First-principles data

| formula | system | theory | remark | E_ads = E(surface + reactant) − E(surface) − E(reactant) [eV] | E(separated products) − E(separated reactants) [eV] | reaction energy before product desorption (relative to isolated reactants) [eV] | E_des of the gaseous product [eV] |
|---|---|---|---|---|---|---|---|
| (101)-oriented α-cristobalite SiO2 with 4.9 single surface silanol groups per square nanometer | etch step (*O)3Si(CH3) + CF3(g) → (*O)3Si(CH2•) + CHF3(g) (CF3• taking H), in-plane cell area of 1.63 nm² | HSE06-D3(BJ)//r²SCAN+rVV10 | not checked against measurements | -0.20 | -0.09 | -0.34 | 0.25 |